Simulation summary

GGA-PBE gives SnSi7 [R3m] a volume of 22.1 Å³ per atom.
r2SCAN+rVV10 predicts that trigonal Mg2Bi2Te5 [P-3m1, trigonal] (remark: without LO-TO splitting) has a highest zone-center phonon of 303 cm⁻¹.
GGA-PBE predicts that monoclinic Ta3Hf2MnSb2 [Pm, monoclinic] has a magnetic moment of 0.12 μB per atom.
PET-OMAD-S (machine-learned potential) gives orthorhombic TiVCo2 [Pmm2, orthorhombic] ((001) plane strained biaxially by +2.4%, remaining dimensions unchanged) an energy relative to the unstrained cell of 18.81 meV/atom and a mean in-plane stress, positive in tension of 9.906 GPa.
rev-vdW-DF2 gives Si4C3Ge [Amm2] a volume of 12.8 Å³ per atom.
SevenNet-0 (machine-learned potential) predicts that tetragonal TiNbCo6 [P4/mmm, tetragonal] has a bulk modulus of 190 GPa.
GGA-PBE gives tetragonal SnCO4 [I-4, tetragonal] ((001) biaxial strain, ε = +2.4%) (remark: without LO-TO splitting) a highest zone-center phonon of 938 cm⁻¹.
GGA-PBEsol predicts that Ag3As [Pm-3m] (remark: doubtful) has a Poisson's ratio (Hill average) of 0.381 and a longitudinal speed of sound in a polycrystal of 3.962 km/s.
MACE-MPA-0 (machine-learned potential) predicts that a sheet of MoSSe (+2% biaxial strain in its plane) has an energy relative to the unstrained cell of 11.08 meV/atom and a mean in-plane stress, positive in tension of 2.712 N/m.
GGA-PBEsol gives fluorite-type CoSi2 [Fm-3m, cubic] a lowest optical phonon at the zone centre (negative if imaginary) of 340.1 cm⁻¹.
GGA-PBE predicts that monoclinic HfNi3Si3Ge [Pm, monoclinic] has a mean distance from the Ni site to its 7 nearest neighbours of 2.458 Å.
GGA-PBEsol gives GdScFe4 [F-43m] (at 12 GPa) (remark: not the ground state) a lattice constant a of 6.819 Å, a density of 8.915 g/cm³, a mean distance to the nearest neighbour of 2.545 Å, a shortest distance from Fe to its first shell of neighbours of 2.404 Å, a longest distance from Fe to its first shell of neighbours of 2.418 Å and a change in volume of -7.039 %.
PW91 predicts that cotunnite-type MgH2 has a formation energy of -0.19 eV per atom. Experimentally, MgH2 (phase not stated) has a formation enthalpy of -76.1 kJ/mol (mean of calorimetric and van't Hoff values, calorimetry and van't Hoff).
GGA-PBEsol gives orthorhombic FeCo3 [Pmm2, orthorhombic] ((001) biaxial strain, ε = -0.5%) a longest distance from Co to its first shell of neighbours of 2.486 Å and a strain normal to the (001) plane of 0.466 %.
GGA-PBE predicts that monoclinic ordered CuMnAs0.5Sb0.5 [P2_1/m, monoclinic] (-4.5% strain applied along the [100] axis) has a longest distance from Sb to its first shell of neighbours of 3.006 Å and a mean transverse strain of 2.240 %.
RPBE gives a two-dimensional crystal of WSeTe (remark: doubtful) an ionization energy of 4.50 eV.
Stillinger-Weber (force field) gives Zn4S3Se [P3m1] an elastic constant C44 of 26.73 GPa.
PET-OMat-S (machine-learned potential) gives rhombohedral SnSi4CGe4 [R3m, rhombohedral] a volume of 20.8 Å³ per atom.
r²SCAN predicts that monoclinic HfO2 ((001) biaxial strain, ε = +2.4%) has an electron effective mass of 1.45 electron masses.
GGA-PBEsol gives Cd5S3Se2 [R3m] (-1% biaxial strain in the (11-20) plane) a strain normal to the (11-20) plane of 1.149 %.
GGA-PBE gives tetragonal ordered Hf0.5Zr0.5GeO4 [I-4, tetragonal] ((001) biaxial strain, ε = +0.8%) an electron effective mass of 0.78 electron masses.
PET-OMat-S (machine-learned potential) gives Mo3AlC2 MAX phase (remark: without LO-TO splitting) a highest zone-center phonon of 619 cm⁻¹.
HSEsol predicts that CsGeI3 [R3m] has a theoretical smallest direct gap of 0.652 eV. When it is measured, the band gap is 1.63 eV.
r²SCAN gives Al4P3As [I-42m] a transverse speed of sound in a polycrystal of 4.304 km/s and an elastic Debye temperature of 515.8 K.